Calculated properties

Formula	Space group	System	Method	Remark	Result
RuCoGeSi	-	(100) surface slab, film thickness ~14 Å, plane indexed on the ordered lattice, Sn replacing the outermost Ge atoms	PBE	-	DOS within ~0.2 eV of E_F 0.544 states/eV per atom; electron spin polarization in an energy window around E_F -8.32 %; maximum atom-resolved spin moment 0.649 Bohr magnetons
CaBe2Ge2(100)	P4/nmm	12.1 Å thin film	PBEsol+D3(BJ)	-	DOS within ~0.2 eV of E_F 0.210 states/eV per atom
PdTa2S3Se3	Cm	sheet, 2 layers	PBE+D3(BJ)	-	DOS within ~0.2 eV of E_F 0.157 states/eV per atom
GaAl3As4	P-3m1	-	r2SCAN	-	DOS within ~0.2 eV of E_F 0.247 states/eV per atom
orthorhombic platinum monogermanide(001)	-	9.1 Å thin film	PBE	-	DOS within ~0.2 eV of E_F 0.473 states/eV per atom
KFe2As2	I4/mmm	-	PBE	-	DOS within ~0.2 eV of E_F 0.815 states/eV per atom; electron spin polarization in an energy window around E_F -64.54 %; maximum atom-resolved spin moment 0.908 Bohr magnetons
BaNiS2	P4/nmm	-	PBEsol	doubtful	DOS within ~0.2 eV of E_F 0.496 states/eV per atom
MoSi2-type Hf2Cu(001)	I4/mmm	11.2 Å thin film	WC	-	DOS within ~0.2 eV of E_F 1.794 states/eV per atom
K2HgAs	P63/mmc	(10-10) surface, 4.5 Å film	PBE	-	DOS within ~0.2 eV of E_F 0.414 states/eV per atom
MgIn3	Pm-3m	-	PBEsol+D3(BJ)	-	DOS within ~0.2 eV of E_F 0.418 states/eV per atom; average band velocity magnitude at E_F 12.20 10⁵ m/s
Pt2GeSi(100)	Pmn21	7.3 Å thin film	PBE	-	DOS within ~0.2 eV of E_F 0.429 states/eV per atom
CoCu(11-20)	P-6m2	3.7 Å thin film	WC	-	DOS within ~0.2 eV of E_F 1.067 states/eV per atom; electron spin polarization in an energy window around E_F -64.18 %; maximum atom-resolved spin moment 1.950 Bohr magnetons
L12 Fe3Pd(111)	Pm-3m	8.5 Å thin film	vdW-DF	-	DOS within ~0.2 eV of E_F 1.148 states/eV per atom; electron spin polarization in an energy window around E_F -75.58 %; maximum atom-resolved spin moment 2.863 Bohr magnetons
TaNbN2(010)	Pmm2	7.3 Å thin film	PBEsol	-	DOS within ~0.2 eV of E_F 0.535 states/eV per atom
hafnium	Fm-3m	-	PBE	-	DOS within ~0.2 eV of E_F 1.413 states/eV per atom; average band velocity magnitude at E_F 4.771 10⁵ m/s
O'3-sodium nickel oxide(100)	-	7.5 Å thin film	PBEsol	-	DOS within ~0.2 eV of E_F 0.372 states/eV per atom; electron spin polarization in an energy window around E_F -56.08 %; maximum atom-resolved spin moment 0.641 Bohr magnetons